Task: estimate the r2SCAN result for a Zn atom (bonded to 4 O; 3.20 Å from the defect) at an O vacancy holding one H (charge -1; as H on metal; the missing O was bonded to 4 Zn; nearest metals Zn at 1.7 Å, Zn at 1.8 Å, Zn at 2.3 Å, Zn at 3.2 Å and Zn at 3.4 Å) in amorphous In-Zn-O with In:Zn = 1:2 (remark: not checked against measurements; a learned potential made the glass; it may ionize in a larger cell; metals trap two of the electrons, and in HSE06 such forms are almost never as stable as charge +1; includes a lasting rearrangement of the glass; without the cell's charged background, about 0.2 eV higher per unit of positive charge; with the core hole its sign may differ).
Answer: Zn 1s binding energy shift in the initial-state approximation, relative to the Zn mean in the pristine film 0.05 eV and Zn 1s binding energy shift in the initial-state approximation, relative to the same atom without the defect -0.11 eV